Calculated properties

r2SCAN meta-GGA run on orthorhombic ordered InTe0.5Se0.5 in Ima2 (remark: doubtful: the cell and its end members may not have kept one structure) finished: InTe–InSe mixing energy (I4/mcm endmembers as reference) = 10.30 meV per atom